[GGA-PBEsol] MoGeSi (No. 107), +1.5% isotropic strain within the (001) plane: lattice strain Δd/d0 of the (001) planes = -0.602 %
[r²SCAN] Pb3STe2 (No. 139), -0.8% isotropic strain within the (001) plane: lattice strain Δd/d0 of the (001) planes = 0.142 %
[GGA-PBEsol] HfZrO4 (No. 115), +2.4% isotropic strain within the (001) plane: lattice strain Δd/d0 of the (001) planes = -0.893 %
[GGA-PBE] Ga4SbAs2P (No. 111), +1% isotropic strain within the (001) plane: lattice strain Δd/d0 of the (001) planes = -0.851 %
[GGA-PBE] RbKBrI (No. 123), +2.4% isotropic strain within the (001) plane: lattice strain Δd/d0 of the (001) planes = -0.747 %
[GGA-PBEsol] Ba2TiSnO6 (P4/mmm), +1.2% biaxial strain in the (001) plane: lattice strain Δd/d0 of the (001) planes = -0.754 %
[GGA-PBE] BaMnGe (No. 129), -2.4% isotropic strain within the (001) plane: lattice strain Δd/d0 of the (001) planes = 3.660 %
[GGA-PBEsol] Li4SrN2 (No. 141), -0.5% isotropic strain within the (001) plane: lattice strain Δd/d0 of the (001) planes = 0.215 %
[GGA-PBEsol] Na2MgZnAs2 (No. 115), +1% isotropic strain within the (001) plane: lattice strain Δd/d0 of the (001) planes = -0.577 %
[GGA-PBEsol] TiMoAl6 (No. 123), -1.2% isotropic strain within the (001) plane: lattice strain Δd/d0 of the (001) planes = 0.524 %
[PBE+D3(BJ)] GeS2 (No. 137), -4.5% isotropic strain within the (001) plane: lattice strain Δd/d0 of the (001) planes = 3.838 %
[GGA-PBEsol] MnFePd6 (No. 123), -1.5% isotropic strain within the (001) plane: lattice strain Δd/d0 of the (001) planes = 1.902 %
[GGA-PBEsol] La2Bi (No. 139), +2.25% isotropic strain within the (001) plane: lattice strain Δd/d0 of the (001) planes = -1.441 %
[PBE+D3(BJ)] Ba2CdSnH8 (No. 99), -2% isotropic strain within the (001) plane: lattice strain Δd/d0 of the (001) planes = 2.114 %
[GGA-PBEsol] HfZr4O10 (No. 139), -2.25% isotropic strain within the (001) plane: lattice strain Δd/d0 of the (001) planes = 0.936 %
[rev-vdW-DF2] FeSe (No. 129), -1% isotropic strain within the (001) plane (remark: doubtful): lattice strain Δd/d0 of the (001) planes = 0.959 %
[GGA-PBEsol] tetragonal PbTiO3 (P4mm), +0.8% biaxial strain in the (001) plane: lattice strain Δd/d0 of the (001) planes = -1.971 %
[GGA-PBEsol] RuCoSi2 (No. 123), -1.5% isotropic strain within the (001) plane: lattice strain Δd/d0 of the (001) planes = 1.177 %
[GGA-PBE] Ba2SrTi3O9 (P4mm), -1.6% biaxial strain in the (001) plane: lattice strain Δd/d0 of the (001) planes = 3.254 %
[r²SCAN] Li6O2ClBr (No. 123), -1% isotropic strain within the (001) plane: lattice strain Δd/d0 of the (001) planes = 0.717 %
[GGA-PBE] MnFeNi6 (No. 123), +2% isotropic strain within the (001) plane: lattice strain Δd/d0 of the (001) planes = -2.268 %
[GGA-PBEsol] AgLi3H8N4 (I-4), +3% biaxial strain in the (001) plane: lattice strain Δd/d0 of the (001) planes = -1.726 %
[LDA] SnGeS2 (No. 8), +1.5% isotropic strain within the (001) plane: lattice strain Δd/d0 of the (001) planes = -1.354 %
[GGA-PBEsol] Co2HfSi2 (No. 139), +1.6% isotropic strain within the (001) plane: lattice strain Δd/d0 of the (001) planes = -1.327 %